{"formula": "Zr3N4", "sg": "Fd-3m", "xc": "DFT-LDA", "remark": "doubtful: it includes the strain energy of another functional's geometry", "relative energy E_rel (reference: I-43d structure) [meV per atom]": 97.92}